First-principles data

crystal & system & functional & remark & result \\
\hline
amorphous HfO2 with 6.7 OH per nm² & reaction O-[C4H12NSi]* + HfCpCl3 → O-Hf(C5H5)Cl2* + [C4H12NSi]Cl (HfCpCl3 = trichloro(cyclopentadienyl)hafnium) at a full inhibitor layer of bis(dimethylamino)dimethylsilane (bound by SiMe2(NMe2)2 + H* → SiC4H12N* + C2H7N; 1.7 per nm²), 1.19 nm² cell & optB88-vdW//r2SCAN+rVV10 & not checked against measurements; an unconfirmed saddle; one patch of a glass that a learned potential made & transition-state energy (relative to the separated reactants) 1.27 eV; activation barrier (from the adsorbed state) 2.00 eV \\
a free-standing (110) film of 6 cation layers cut from tetragonal (P42/nmc) ZrO2 & indexed on a 3.6 × 3.6 × 5.2 Å cell, with 3 H2O taken up on each face per 26 Å² cell & r2SCAN+rVV10 & not checked against measurements & surface stress along the cell's 5.08 Å edge (positive if tensile) -0.67 N/m; surface stress perpendicular to the cell's 5.08 Å edge (positive if tensile) 0.25 N/m; magnitude of the shear surface stress along the cell's 5.08 Å edge 0.01 N/m \\
a-Ga-Zn-O (cation ratio Ga:Zn = 1:5) & O atom (bonded to 1 Ga and 2 Zn; 3.21 Å from the defect) at interstitial H (charge -1; as H on metal; nearest metals Zn at 1.7 Å, Zn at 1.8 Å, Zn at 2.6 Å, Zn at 3.3 Å and Zn at 3.3 Å) & DFT-r2SCAN & such values missed their lab check; a learned potential made the glass; usually not the lowest form at this charge & quadrupole coupling C_Q of ¹⁷O 4.61 MHz; field-gradient asymmetry η 0.52 \\
InGaZnO$_4$ (amorphous, quench rate = 3 K/ps) & O atom (bonded to 1 In and 2 Ga at 1.88 to 2.10 Å), melt-quench model no. 5, without defects & HSE06 on r2SCAN geometries & such values missed their lab check; a learned potential made the glass & quadrupole coupling C_Q of ¹⁷O 6.21 MHz \\